low-density amorphous InGaZnO4 (5.24 g/cm³), In atom (bonded to 5 O; 3.52 Å from the defect) at interstitial H (charge -1; as H on metal; nearest metals Ga at 1.6 Å, Zn at 1.7 Å, In at 3.3 Å, Ga at 3.4 Å and In at 3.4 Å) by r2SCAN (remark: not checked against measurements; a learned potential made the glass; usually not the lowest form at this charge; without the cell's charged background, about 0.2 eV higher per unit of positive charge; with the core hole its sign may differ) => initial-state In 1s binding-energy shift (relative to its element's mean in the defect-free film) 0.13 eV, initial-state In 1s binding-energy shift (relative to the same atom without the defect) -0.01 eV
amorphous-phase In2O3, In atom (bonded to 6 O; 3.19 Å from the defect) at interstitial H (charge -1; as a hydroxyl; nearest metals In at 2.7 Å, In at 2.7 Å, In at 2.8 Å, In at 3.0 Å and In at 3.1 Å) by r2SCAN (remark: not checked against measurements; a learned potential made the glass; it may ionize in a larger cell; metals trap two of the electrons, and in HSE06 such forms are almost never as stable as charge +1; without the cell's charged background, about 0.2 eV higher per unit of positive charge; with the core hole its sign may differ) => initial-state In 1s binding-energy shift (relative to its element's mean in the defect-free film) -0.18 eV, initial-state In 1s binding-energy shift (relative to the same atom without the defect) 0.05 eV